## In–O bond cleavage in In(OH)$_2$(H$_2$O)-OIn(OH)$_2$(H$_2$O) (a cluster model of In$_2$O$_3$) by aqueous NH$_2$OH attacking through its O atom, 3 additional explicit water molecules, 1 M etchant, pathway in which the metal first binds the incoming group
LC-ωPBE-D3(BJ)/SMD//B3LYP-D4 results
remark: this method missed its lab check; the change with temperature is unreliable; the metal has fewer neighbors than in many solids, so may react far more easily than its film; the metal may hold too few waters; ωB97M-V's barriers on metals are below measured ones; forms with a further bridge, which can be much lower, were left out
log10 of the Eyring rate per bond in s⁻¹ (80 °C, 1 mol/L of etchant): 5.4

## Ge–O bond cleavage in GeCl(OH)$_2$-OGeH$_3$ (a cluster model of GeO$_2$) by HF in aqueous solution, 3 additional explicit H₂O, etchant at 1 mol L⁻¹, associative reaction path
PBE0-D3(BJ)/SMD//B3LYP-D4 results
remark: this method missed its lab check; the change with temperature is unreliable
log10 of the Eyring rate per bond in s⁻¹ (80 °C, 1 mol/L of etchant): 5.8

## the aqueous cleavage of the Y-O bond of Y(OH)F(H2O)-OY(OH)2(H2O) (a cluster model of Y2O3) by HF with H3O⁺, 3 further explicit waters, etchant at 1 mol/L, its parts already together, a path on which the metal first binds the new group
r2SCAN-D4/SMD//B3LYP-D4 results
remark: this method missed its lab check; the change with temperature is unreliable; rough, as its top isn't a saddle; the metal has fewer neighbors than in many solids, so may react far more easily than its film; the metal may hold too few waters; ωB97M-V's barriers on metals are below measured ones; forms with a further bridge, which can be much lower, were left out
log10 of the Eyring rate per bond in s⁻¹ (80 °C, 1 mol/L of preassociated etchant): 6.2

## oxidation of the Si-Si bond in the silicon cluster model SiH$_2$(OH)-Si(OH)$_3$ by H$_2$O$_2$ in aqueous solution, 3 additional explicit water molecules, 1 M etchant, stepwise oxidation
r2SCAN-D4/SMD//B3LYP-D4 results
remark: this method missed its lab check; the change with temperature is unreliable
log10 of the Eyring rate per bond in s⁻¹ (80 °C, 1 mol/L of etchant): 2.1

## aqueous-phase scission of the silicon–germanium bond in SiH$_2$F-GeH$_3$ (a molecular model for SiGe) by the F⁻ ion, 3 additional explicit H₂O, etchant at 1 mol L⁻¹, associative reaction path
LC-ωPBE-D3(BJ)/SMD//B3LYP-D4 results
remark: this method missed its lab check; the change with temperature is unreliable; ωB97M-V's barriers for Ge and SiGe are far above those from measured etch rates
log10 of the Eyring rate per bond in s⁻¹ (80 °C, 1 mol/L of etchant): 0.6

## aqueous oxidation of the Ge-H bond of GeH(GeH3)2-H (a cluster model of germanium) by H2O2 with HF, one-step oxidation by 1 molar preassociated etchant with 3 added explicit waters
r2SCAN-D4/SMD//B3LYP-D4 results
remark: this method missed its lab check; the change with temperature is unreliable; B3LYP-D4 and ωB97M-V disagree, so the saddle may be misplaced; ωB97M-V's barriers for Ge and SiGe are far above those from measured etch rates
log10 of the Eyring rate per bond in s⁻¹ (80 °C, 1 mol/L of preassociated etchant): -0.4

## the aqueous cleavage of the Si-N bond of SiF3-NHSiH3 (a cluster model of silicon nitride) by acetic acid, 3 further explicit waters, etchant at 1 mol/L, associative path
r2SCAN-D4/SMD//B3LYP-D4 results
remark: this method missed its lab check; the change with temperature is unreliable; ωB97M-V's Si-N barriers are far below those from measured etch rates
log10 of the Eyring rate per bond in s⁻¹ (80 °C, 1 mol/L of etchant): 7.1

## the aqueous cleavage of the Ge-O bond of GeH2(SiH3)-OH (a cluster model of SiGe) by H2O2 (keeping its O-O bond), 3 further explicit waters, etchant at 1 mol/L, associative path
LC-ωPBE-D3(BJ)/SMD//B3LYP-D4 results
remark: this method missed its lab check; the change with temperature is unreliable
log10 of the Eyring rate per bond in s⁻¹ (80 °C, 1 mol/L of etchant): -2.6